Computed values

According to HSE06, Hf1 N4 Ti1 Zr2 (space group #25) has a calculated band gap of 0.00 eV. According to vdW-DF2, TiTaWMo (space group Pmmm) has a calculated band gap of 0.00 eV. At the vdW-DF2 level, Hf3MoGa2 (space group P2/m) shows a calculated band gap of 0.00 eV. At the HSE06 level, As2 B3 Sb1 (space group #156) shows a calculated band gap of 1.34 eV. At the PBEsol level, Mg3 Pd4 Ti1 (space group #123) shows a calculated band gap of 0.00 eV. At the LDA level, Ba2Rh (space group P-3m1) shows a calculated band gap of 0.00 eV. According to HSE06, Al1 In2 P2 Sb1 (space group #156) (remark: doubtful) has a calculated band gap of 0.21 eV. At the HISS+SOC level, As4 Hf3 (space group #220) shows a calculated band gap of 0.00 eV. At the HSE06 level, Ga1 Ir2 Sc1 (space group #225) ((110) in-plane biaxial strain of +1%) shows a calculated band gap of 0.00 eV. At the HSE06 level, cesium iodide (space group #194) shows a calculated band gap of 4.81 eV. In experiments on CsI (Pm-3m), the band gap is 6.4 eV (host lattice of activated phosphor). At the HSE06 level, LiBaInSb2 (space group I-4m2) shows a calculated band gap of 0.49 eV. At the LAK level, Rh2 Ru1 Ti1 (space group #123) (using the TiRuNi₂ cell parameters) shows a calculated band gap of 0.00 eV.